| formula | space group | system | method | remark | result | lab value |
|---|---|---|---|---|---|---|
| trigonal ZnCuS$_{2}$ | P3m1 | (11$\bar{2}$0) surface | r2SCAN | - | work function Φ 6.04 eV | - |
| Ga2Al3SeI9 | P1 | - | HSE06 | - | calculated band gap E$_{g}$ 4.13 eV | - |
| SiO2 | C2/c | - | PBEsol | - | calculated band gap E$_{g}$ 5.49 eV | SiO2 (α-quartz, P3121): band gap = 8.9 eV |
| tetragonal SnCo$_{2}$Zr$_{2}$Te | P$\bar{4}$m2 | - | HSE06 | - | calculated band gap E$_{g}$ 1.40 eV | - |
| Sc2Zr5B12N | R-3m | spin-orbit: if heavy | r2SCAN | - | electrical resistivity due to phonon scattering at room temperature in the direction of highest conductivity (r²SCAN plus any spin-orbit coupling correction) 12.72 μΩ cm; r2SCAN electrical resistivity anisotropy ratio (max/min, including any SOC correction) 2.94; phonon-limited resistivity at 77 K from the Ziman formula (r2SCAN, including any spin-orbit correction) 0.61 μΩ cm; relative increase in electron-phonon resistivity with temperature at room temperature in r²SCAN (spin-orbit correction included, if any) 0.529 % per K; τ$_{Drude}$(300 K) 35.5 fs; r2SCAN plasma frequency 2.91 eV | - |
| cubic Ta$_{6}$Ca$_{4}$O$_{19}$ | I23 | (211) surface | r2SCAN | - | surface energy γ 0.99 J m-2 | - |
| trigonal Zn$_{3}$CdMg$_{2}$Sr$_{3}$Sb$_{6}$ | P31m | gap: HSE06 | r2SCAN with the gap of HSE06, with independent particles | - | layer thickness d (OD = 3, λ = 193 nm) 49 nm; Re(ñ) of the film at 193 nm 0.87; film extinction coefficient at 193 nm 2.31 | - |
| orthorhombic CdSr$_{2}$Sb$_{2}$ | Cmc2$_{1}$ | (021) surface | r2SCAN+rVV10 | may be polar | surface energy γ 0.74 J m-2 | - |